{"formula": "freestanding (001)-oriented monoclinic HfO₂ (P21/c) thin film with a thickness of 3 cation layers", "case": "without adsorbed species", "xc": "one-shot HSE06 on r2SCAN+rVV10 orbitals and geometries", "remark": "this method missed its lab check; it may have no barrier to the lower form; only metastable; the k-mesh can miss a band edge", "E_vac − E_VBM(bulk) on the side with the higher vacuum level [eV]": 8.59, "bulk-based ionization potential (IP) of the surface with lower E_vac [eV]": 8.36}
{"formula": "Si₃H₈* → SiH₃SiH₂* + SiH₃* step on ruthenium/silicon-terminated CsCl-type RuSi(110)", "xc": "rev-vdW-DF2", "remark": "this method missed its lab check; the barrier may be too low, as DFT didn't follow the whole path; it probably has a faster way to split", "transition-state energy relative to the gas-phase reactant [eV]": -2.69}
{"formula": "solid Fe(C4H6)(CO)3 (C4H6 has SMILES C=CC=C)", "case": "molecular crystal, space group P212121", "xc": "r2SCAN-D4//rev-vdW-DF2", "remark": "the same calculation in rev-vdW-DF2 missed its lab check on differences between like compounds", "magnitude of the static lattice energy (vibrations neglected) [kJ mol⁻¹]": 68.8, "subl. enthalpy (298 K) [kJ mol⁻¹]": 63.4, "D4 London dispersion contribution to the sublimation energy (no vibrations) [kJ mol⁻¹]": 38.9}
{"formula": "alpha-quartz SiO2", "sg": "P3221", "case": "Ge on Si's site next to Ge on Si's site, charge -1, spin 1/2, about C1 symmetry, nucleus: Ge with 4 O at 1.79 to 1.92 Å, part of the defect and with the most spin", "xc": "PBEsol on HSE06 geometries", "remark": "this charge is never the stable one; the isotropic part lacks core polarization", "isotropic ⁷³Ge hyperfine constant [MHz]": -586, "b(⁷³Ge) (hyperfine tensor with A∥ = a + 2b) [MHz]": -9.22}
{"formula": "Ni3Si", "sg": "Pm-3m", "case": "Ni on Si's site paired with one Si vacancy", "xc": "GGA-PBEsol", "remark": "not checked against measurements; uses lower magnetic states in which it wasn't relaxed", "pair binding energy (positive = bound) for Si vacancy and Ni on Si's site [eV]": 0.00}
{"formula": "gaseous Co(acac)(C4H6)", "case": "C4H6: butadiene, acac: acetylacetonato", "xc": "PBE0-D3(BJ)", "remark": "a ground state's spin is unsure", "relative singlet energy (triplet reference) [kJ mol⁻¹]": 52.2}
{"formula": "Al(Me-amd)(C2H5)2 adsorbed on Al/Sc-terminated Al3Sc(111)", "case": "Me-amd: N,N'-dimethylacetamidinate", "xc": "detailed balance with unit sticking on rev-vdW-DF2", "remark": "this method missed its lab check on binding energies", "lg(k_des/s⁻¹) at T = 200 °C": 6.4, "lg(k_des/s⁻¹) at T = 300 °C": 8.9, "lg(k_des/s⁻¹) at T = 400 °C": 10.7}
{"formula": "amorphous In-Ga-Zn-O (In:Ga:Zn = 2:1:2)", "case": "Zn atom (bonded to 4 O; 3.30 Å from the defect) at interstitial H (charge -1; as a hydroxyl; nearest metals Zn at 2.4 Å, In at 2.5 Å, Zn at 2.7 Å, Zn at 2.7 Å and In at 2.9 Å)", "xc": "HSE06 on r2SCAN geometries", "remark": "such values missed their lab check; a learned potential made the glass; metals trap two of the electrons, and in HSE06 such forms are almost never as stable as charge +1; includes a lasting rearrangement of the glass", "QCC C_Q for Zn-67 [MHz]": 28.9}
{"formula": "reaction Ti(CH3CH(CH3)O)3(NH3)* → Ti(CH3CH(CH3)OH)(CH3CH(CH3)O)2(NH2)* on N/Ti-terminated TiN(100)", "xc": "harmonic transition-state theory on RPBE//rev-vdW-DF2", "log10 of the forward rate constant in s⁻¹ at 200 °C": 4.7, "log10 of the forward rate constant in s⁻¹ at 300 °C": 6.1, "log10 of the forward rate constant in s⁻¹ at 400 °C": 7.1, "lg(k_rev/s⁻¹) at 300 °C": 9.6}
{"formula": "amorphous Si3N4 with 4.3 NH2 and 4.3 NH per nm²", "case": "HfCl4 adsorbed on a full inhibitor layer of benzenethiol (bound by PhSH + NH2* → C6H5S* + NH3; 3.4 per nm²), less one molecule per cell,, 1.16 nm² cell", "xc": "transition-state theory on HSE06-D3(BJ)//r2SCAN+rVV10", "remark": "not checked against measurements; one patch of a glass that a learned potential made; the slab has a lower form; with estimated vibrations", "E_a(molecular desorption, 250 °C) in the Arrhenius rate law [eV]": 1.53, "log10 of the first-order rate constant for molecular desorption in s⁻¹ at 150 °C": 0.3, "log10 of the first-order rate constant for molecular desorption in s⁻¹ at 250 °C": 3.8, "log10 of the first-order rate constant for molecular desorption in s⁻¹ at 350 °C": 6.2}
{"formula": "H-covered Si0.75Ge0.25(001)-2×1, strained to the lattice of Si (−1.0%)", "case": "reaction Si3H8(g) + H* → SiH3* + Si2H6(g) (exchange with a surface group; the molecule's Si atom gives one of its own H atoms to the leaving group, and takes the surface's) at a surface Si atom, 2.36 nm² cell", "xc": "transition-state theory on ωB97M-V//r2SCAN+rVV10 with a CCSD(T) cluster correction", "remark": "not checked against measurements; one random arrangement of the alloy", "lg(k/s⁻¹), adsorbed state → TS, at 800 °C": 3.5, "lg(k/s⁻¹), adsorbed state → TS, at 1000 °C": 5.0}
{"formula": "first intermediate in the aqueous cleavage of the Si-O bond of Si(OH)3-OAl(OH)2(H2O) (a cluster model of a silicate of Al) by acid hydrolysis with H3O⁺", "case": "3 further explicit waters, etchant at 1 mol/L, associative path; at this point: adduct", "xc": "B3LYP-D4/C-PCM", "r(Si–O_leaving) [angstrom]": 1.775}